{"compound": "the gas-phase reaction SiF4(NHMe2) → SiF4 + HNMe2", "method": "PBE0-D3(BJ)", "Si-N internuclear distance to the outgoing ligand in the undissociated reactant [Å]": 2.066, "total Wiberg-Mayer bond order to the dissociating ligand": 0.39, "relaxed bond force constant k_relaxed for the bond that dissociates [N/m]": 77, "q_Bader(leaving ligand) in the reactant [e]": 0.10, "electronic bond dissociation energy without fragment relaxation [kJ mol⁻¹]": 170}
{"compound": "the gas-phase oxidative addition RhCl(PF3)2 + Si2H6 → Rh(SiH3)2Cl(PF3)2", "method": "ωB97M-V//ωB97X-D3(BJ)", "remark": "this method missed its lab check on activation energies", "enthalpy of the singlet transition state relative to the separated reactants at 298 K [kJ mol⁻¹]": -86.2}
{"compound": "β-Ga2O3 (C2/m) with substitutional La_Ga at a concentration of 3.2×10²¹ cm⁻³ (8.33% of Ga sites)", "system": "neutral dopants periodically arranged on sites with 6-fold oxygen coordination, undoped lattice constants from r2SCAN, SOC omitted", "method": "TASK on r2SCAN geometries", "remark": "not checked against measurements", "number of free carriers per dopant atom in the host bands": 0.00}
{"compound": "EtI adsorbed on Ru(0001), with a full layer of H in fcc hollows", "system": "coverage 0.99 per nm², intact", "method": "vdW-DF2", "remark": "not checked against measurements", "adsorption energy E_ads (negative = exothermic) [eV]": -0.37}
{"compound": "Rh(C2H4)2Cp adsorbed on Rh(111) precovered with 3.8 NH per nm²", "system": "supercell area of 1.57 nm²", "method": "optB88-vdW//rev-vdW-DF2", "remark": "the same calculation in rev-vdW-DF2 missed its lab check on clean surfaces", "formation energy (against Rh(C2H4)2Cp(g)) [eV]": -0.93, "E_ads − E_ads(clean surface), positive if weaker [eV]": 0.45}
{"compound": "ordered In0.125Al0.875N", "space_group": "No. 8", "system": "Mn incorporated on the Al sublattice (Mn_{Al}), chemically ordered alloy, 4b site, 4 N neighbors, mean bond length 1.90 Å", "method": "HSE", "remark": "less sure for a partly filled d or f shell; the host's gap may be too narrow; this method missed its lab check", "(2+/1+) double donor level above the valence band [eV]": 0.44, "(2+/1+) double donor level below the conduction band [eV]": 4.11, "(1+/0) donor level above the valence band [eV]": 1.06, "(1+/0) donor level below the conduction band [eV]": 3.49, "(0/1-) acceptor level above the valence band [eV]": 2.20, "(0/1-) acceptor level below the conduction band [eV]": 2.35}
{"compound": "InGaZnO4", "space_group": "No. 10", "system": "P incorporated on the O sublattice (P_{O}), Ga and Zn ordered in rows, charge +2, spin 1/2, on the O site with 2 Ga and 2 Zn at a mean 2.03 Å, about C1 symmetry, nucleus: O with 2 Ga at 1.94 to 1.96 Å and 2 Zn at 1.99 to 2.07 Å, 3.26 Å from the atom with the most spin", "method": "HSE", "remark": "this charge is never the stable one", "¹⁷O HFC principal value Aii (lowest in magnitude) [MHz]": -14.6, "¹⁷O A-tensor eigenvalue of intermediate magnitude [MHz]": -14.6, "¹⁷O principal hyperfine coupling constant (largest in magnitude) [MHz]": -38.5, "core-polarization contribution to the ¹⁷O isotropic hyperfine coupling constant [MHz]": 6.50}
{"compound": "α-Al2O3(0001) hydroxylated to 15.3 bridge-bonded OH per nm²", "system": "ordered monolayer of the aminosilane C6H17NSi (O-H* + R-SiMe2(NMe2) → O-SiMe2R* + HNMe2, R = ethyl), molecular coverage 2.56 nm⁻², 2 per periodic cell", "method": "optB88-vdW on rev-vdW-DF2 geometries", "remark": "this kind of calculation missed its lab check; such changes were mostly too negative", "work function shift ΔΦ on coating (vacuum-level step, excluding band bending) [eV]": 0.34}
{"compound": "P substituting for Mo at the coincidence interface of tetragonal MoSi2(110) with Ta-terminated WC-type TaN(0001)", "system": "one solute atom per 0.71 nm², matched at 4:9 surface cells, rotated by 0.1°, TaN strained by 2.8% and 2.5%", "method": "GGA-PBEsol", "remark": "not checked against measurements; an idealized interface, with no sites tried inside the TaN", "E_seg,min (from a substitutional site in bulk MoSi2, negative if bound) [eV]": -3.62}
{"compound": "capture of a free electron by vapor-phase Zn(CF3)2 with dissociation to Zn(CF3)⁻ + CF3", "method": "B2GP-PLYP-D3(BJ)//ωB97X-D3(BJ)", "remark": "not checked against measurements", "0 K thermochemical threshold energy [eV]": 1.23}
{"compound": "tetragonal Hf0.5Zr0.5O2 in P42/nmc with Al at 3.12% and Ga at 3.12% of the cation sites and O vacancies at 1.56% of the O sites for charge neutrality", "system": "0 GPa, Hf15Zr15AlGaO63 quasirandom supercell, single configuration", "method": "r2SCAN+rVV10", "remark": "the tetragonal cell is distorted, and is tetragonal only on average; the atoms moved further after the cell was relaxed, which leaves some stress", "ECN of Ga": 4.0, "average bond length of Ga [Å]": 1.896, "ECN of O": 3.1, "average bond length of O [Å]": 2.111}
{"compound": "CH2NH* → CHNH* + H* on the Mo/Si-terminated (110) surface of tetragonal MoSi2", "method": "RPBE//rev-vdW-DF2", "remark": "not checked against measurements", "ΔE_rxn (species adsorbed separately) [eV]": -0.01}
{"compound": "gas-phase dissociative ionization e⁻ + SnEt3Cl → SnEt3 + Cl⁺ + 2 e⁻", "method": "ωB97M-V//ωB97X-D3(BJ)", "remark": "not checked against measurements", "0 K thermochemical threshold energy [eV]": 17.29}
{"compound": "gaseous SeHPh", "system": "name: hydrido(phenyl)selenium", "method": "ωB97M-V//ωB97X-D3(BJ)", "energy of the relaxed cation relative to the cation at the neutral geometry [eV]": -0.10}
{"compound": "gas-phase ion-pair formation e⁻ + Hf(EtCp)(NMe2)2 → Hf(EtCp)(NMe2)⁺ (rearranged) + NMe2⁻ + e⁻", "method": "ωB97M-V//ωB97X-D3(BJ)", "remark": "not checked against measurements", "0 K thermochemical threshold energy [eV]": 8.64}
{"compound": "Br-covered Al(110) at a coverage of 13.3 Br atoms/nm², starting from the clean surface", "system": "reaction 1/2 Br2(g) → Br(surface), 0.90 nm² supercell", "method": "rev-vdW-DF2//r2SCAN+rVV10", "remark": "r2SCAN+rVV10 missed its lab check; a rebuilt layer, which a real surface needn't reach", "mean ΔE_rxn from zero up to this coverage [eV]": -1.84, "mean energy of reaction for raising the coverage from 8.9 per nm² to this value [eV]": -1.73}
{"compound": "amorphous phase of In-Ga-Zn-O with 1:1:2 cation stoichiometry", "system": "Zn atom (bonded to 4 O; 2.46 Å from the defect) at an O vacancy holding two H (charge +2; as one H on metal and a hydroxyl; the missing O was bonded to 2 In and 2 Zn; nearest metals In at 2.0 Å, Zn at 2.5 Å, In at 2.8 Å, Zn at 3.1 Å and Zn at 3.5 Å)", "method": "r²SCAN", "remark": "such values missed their lab check; a learned potential made the glass; the sign means little, as η is near 1", "⁶⁷Zn quadrupolar coupling constant C_Q [MHz]": 23.5, "ηQ": 0.96}
{"compound": "Ru_Si defect in the topmost plane of the Si-terminated (011) surface of IrSi", "system": "crystal axes b, a, c in order of increasing length", "method": "RPBE on rescaled rev-vdW-DF2 geometries", "remark": "the same calculation in rev-vdW-DF2 missed its lab check on pure metals", "energy to replace one silicon atom with ruthenium using the elemental solids as reservoirs [eV]": 2.75}
{"compound": "Er-doped polar orthorhombic Hf0.5Zr0.5O2 (Pca2₁) with Er on 6.25% of cation sites and charge-compensating vacancies on 1.56% of O sites", "system": "(111) film, biaxial strain ε = -2%, one quasi-random cation arrangement in a Hf15Zr15Er2O63 cell", "method": "DFT-LDA", "remark": "not checked against measurements", "one third of the trace of the static dielectric tensor at fixed strain": 22.2, "film k value (static, out-of-plane, fixed strain)": 22.6, "average high-frequency dielectric constant ε∞": 5.26, "εa at fixed strain (static, long axis)": 19.1, "static relative permittivity εr along the b axis at constant strain": 23.2, "εc at fixed strain (static, polar axis)": 24.2}
{"compound": "(2×1)-reconstructed Si(100) surface with one Si–OH and one Si–H per dimer, all Si–OH on the same side of the row", "system": "surface O atom (bonded to Si, and to C of the adsorbate; level with the adsorbate-free surface's top heavy atom) beside reacted CF2 (turned into CHF2 (with H from the slab, on O)), adsorbate coverage of 0.85 per nm²", "method": "HSE06 ΔSCF on r2SCAN+rVV10 geometries", "remark": "other products may be lower", "O 1s BE (vs. E_vac of the adsorbate-free surface, one-point calibration to experiment) [eV]": 537.03}
{"compound": "wz-GaN:Mg,Hf with 25% Mg and 25% Hf as percentages of all cation sites", "system": "0 GPa, Ga24Mg12Hf12N48 quasirandom supercell, single configuration", "method": "HSE", "remark": "not checked against measurements", "open-circuit longitudinal sound velocity along the c axis [km/s]": 5.87}
{"compound": "Al(C2H5)Cl adsorbed on Al-terminated Al3Ta(110)", "method": "rev-vdW-DF2", "intra-adsorbate Al–Cl bond length [Å]": 2.36}
{"compound": "single Mo adatom on Cu(100) with 0.25 ML In substituted into the top layer", "method": "RPBE", "remark": "not checked against measurements; the adatom is metastable, as it's lower once it enters or rearranges the surface; the adatom is partly embedded, or the surface buckles under it; functionals disagree on its spin; the added element's arrangement is assumed", "lowest hopping diffusion barrier [eV]": 0.340, "surface exchange barrier [eV]": 0.168}
{"compound": "gas-phase bond cleavage in SbF2Cl⁻ yielding SbF2 + Cl⁻", "method": "ωB97M-V//ωB97X-D3(BJ)", "remark": "not checked against measurements", "0 K dissociation energy [eV]": 1.46}